Calculated properties

Q: What does r2SCAN give for zinc incorporated on the gallium sublattice (site 2 of 5) in trigonal As4 Ga5 In3 N4 (P3m1) (6.67% Zn)?
A: The lattice parameter a is 3.685 angstrom, the cell length c is 24.92 angstrom, the average bond length at the dopant site (3 nearest neighbors) is 2.376 angstrom and the volumetric strain based on volume per atom is -0.438 %.

Task: estimate the r2SCAN result for sulfur incorporated on the tellurium sublattice (6-fold site) in pilsenite (Bi₄Te₃) (R3̄m) (1 in 12).
Answer: lattice parameter a 4.439 angstrom, cell length c 43.63 angstrom, average bond length at the dopant site (6 nearest neighbors) 3.132 angstrom and volumetric strain based on volume per atom -1.366 %